When B2 C3 Th2 (#58) is calculated with DFT-r2SCAN, the absorptive part ε2 of the interband dielectric function averaged from 800 to 2500 nm is 17. We ran DFT-r2SCAN on the Mg-Pd-Au compound Mg₂PdAu₂ (#12) and found that its V/N is 16.7 A^3/atom. When the Rh-Pd-Sn compound RhPd₂Sn₂ (#36) is calculated with DFT-r2SCAN, the unscreened plasma frequency is 3.89 eV, the √⟨v_F²⟩ is 4.86 ×10⁵ m/s, the product of resistivity and mean free path is 17.5 ×10⁻¹⁶ Ω m², the ωp,min is 2.44 eV, the largest principal value of ωp is 4.47 eV and the electrical resistivity times electron mean free path (ρ·λ) for transport along the best axis is 13.8 ×10⁻¹⁶ Ω m². We ran r2SCAN+rVV10 on copper platinum fluoride (CuPt₂F₁₂) (#2) and found that its total magnetic moment per atom is 0.20 μ_B/atom.